Calculated properties

| crystal | symmetry | system | theory | minimum N-Al distance [Å] | minimum N-Ni distance [Å] |
|---|---|---|---|---|---|
| Ni2Al3 | P-3m1 | interstitial N, another low site, N next to 4 Al and 1 Ni, 1.58 Å from the nearest ideal Ni site | r²SCAN | 1.86 | 1.87 |